r²SCAN+rVV10 with independent particles and HSE06's gap predicts that rhombohedral cesium vanadium chloride CsVCl6 (No. 166) (gap: HSE06, wavelength: 577, thickness: 500) has an IPA optical dielectric constant of 5.26. PBE gives Mn2SnO6 (P42/mnm) an atomic volume of 10.4 Å3/atom.